At the r2SCAN level, AlO$_{5}$ScSr$_{2}$ (Ima2, no. 46) shows a C$_{44}$ of 76.1 GPa, a C$_{55}$ of 54.6 GPa and a C$_{66}$ of 68.9 GPa. At the r2SCAN level, Ba2Ga3Sn (Pmm2) shows a compression modulus of 42 GPa. At the r2SCAN level, Li4Dy3BiS8 (R-3m) shows an energy separation between the two highest valence bands of 0.67 eV. According to r2SCAN+rVV10 shifted to the HSE06 gap, CsRb4CuP2 (P63/mmc) has a theoretical absorption edge offset above E$_{g}$ of 0.66 eV, a direct absorption edge (α = 10 μm⁻¹) of 2.03 eV, a direct absorption coefficient at 589 nm of 15 per μm and a η$_{max}$ of an ideal 0.5 μm thick solar cell (direct transitions only) of 16.3 %.